AlZr₃C (space group Pm-3m) was studied in PET-OMat-S (machine-learned potential), where its longitudinal wave speed cL in a polycrystal equals 6.434 km s⁻¹, its shear sound speed (polycrystalline) equals 3.668 km s⁻¹ and its Debye temperature derived from elastic moduli equals 458.9 K. Within BEEF-vdW, SnAu₄Sr (space group F-43m) is found to have a longitudinal wave speed cL in a polycrystal of 2.789 km s⁻¹, a shear sound speed (polycrystalline) of 1.264 km s⁻¹ and a Debye temperature derived from elastic moduli of 149.4 K. Within DFT-LDA, PuCo2 (space group Fd-3m) (remark: doubtful: the cell is unstable against strain in DFT) is found to have a longitudinal wave speed cL in a polycrystal of 3.991 km s⁻¹, a shear sound speed (polycrystalline) of 1.976 km s⁻¹ and a Debye temperature derived from elastic moduli of 280.2 K. Ga₂Np (space group Fd-3m) was studied in MACE-MPA-0 (machine-learned potential), where its longitudinal wave speed cL in a polycrystal equals 3.579 km s⁻¹, its shear sound speed (polycrystalline) equals 1.794 km s⁻¹ and its Debye temperature derived from elastic moduli equals 223.7 K. MgMo₃ (space group Pm-3n) (at the lattice parameters of Mo₃Zn) was studied in PET-OMat-S (machine-learned potential), where its longitudinal wave speed cL in a polycrystal equals 5.554 km s⁻¹, its shear sound speed (polycrystalline) equals 2.038 km s⁻¹ and its Debye temperature derived from elastic moduli equals 278.3 K. Within GGA-PBEsol, MnB₂ (manganese diboride) (space group P6/mmm) (at the lattice parameters of NbB₂) is found to have a longitudinal wave speed cL in a polycrystal of 5.091 km s⁻¹, a shear sound speed (polycrystalline) of 3.460 km s⁻¹ and a Debye temperature derived from elastic moduli of 538.2 K. Measurements on unstrained MnB2 (P6/mmm) find a Debye temperature of 630 K (calorimetric, low temperature, acoustic modes only convention, low-temperature heat capacity). Mn₃NP (space group Cmcm) was studied in GGA-PBEsol, where its longitudinal wave speed cL in a polycrystal equals 7.612 km s⁻¹, its shear sound speed (polycrystalline) equals 4.027 km s⁻¹ and its Debye temperature derived from elastic moduli equals 623.1 K. MnTiSb2 (space group P-3m1) was studied in r2SCAN meta-GGA, where its longitudinal wave speed cL in a polycrystal equals 4.443 km s⁻¹, its shear sound speed (polycrystalline) equals 2.570 km s⁻¹ and its Debye temperature derived from elastic moduli equals 303.8 K. Within MACE-MPA-0 (machine-learned potential), Au₇Ir (space group Fm-3m) is found to have a longitudinal wave speed cL in a polycrystal of 3.241 km s⁻¹, a shear sound speed (polycrystalline) of 1.271 km s⁻¹ and a Debye temperature derived from elastic moduli of 165.3 K. Within EAM (force field), Co7Cu (space group Fm-3m) is found to have a longitudinal wave speed cL in a polycrystal of 5.366 km s⁻¹, a shear sound speed (polycrystalline) of 2.635 km s⁻¹ and a Debye temperature derived from elastic moduli of 393.4 K. ZnMn₄Hf (space group F-43m) was studied in PET-OMat-S (machine-learned potential), where its longitudinal wave speed cL in a polycrystal equals 4.627 km s⁻¹, its shear sound speed (polycrystalline) equals 2.193 km s⁻¹ and its Debye temperature derived from elastic moduli equals 311.4 K. Within MACE-MPA-0 (machine-learned potential), SnPt₄U (space group F-43m) is found to have a longitudinal wave speed cL in a polycrystal of 3.770 km s⁻¹, a shear sound speed (polycrystalline) of 1.690 km s⁻¹ and a Debye temperature derived from elastic moduli of 214.5 K. Within MACE-MPA-0 (machine-learned potential), NbCo4Pt (space group F-43m) is found to have a longitudinal wave speed cL in a polycrystal of 5.395 km s⁻¹, a shear sound speed (polycrystalline) of 2.765 km s⁻¹ and a Debye temperature derived from elastic moduli of 396.5 K. Within PET-OMAD-S (machine-learned potential), SnOsTaLi (space group F-43m) is found to have a longitudinal wave speed cL in a polycrystal of 4.519 km s⁻¹, a shear sound speed (polycrystalline) of 2.277 km s⁻¹ and a Debye temperature derived from elastic moduli of 304.6 K. Pt₅Co (space group P4/mmm) was studied in GGA-PBEsol, where its longitudinal wave speed cL in a polycrystal equals 4.418 km s⁻¹, its shear sound speed (polycrystalline) equals 2.071 km s⁻¹ and its Debye temperature derived from elastic moduli equals 285.7 K. PdCs₂F₆ (space group Fm-3m) was studied in PET-MAD-S 1.6 (machine-learned potential), where its longitudinal wave speed cL in a polycrystal equals 3.045 km s⁻¹, its shear sound speed (polycrystalline) equals 1.974 km s⁻¹ and its Debye temperature derived from elastic moduli equals 236.4 K.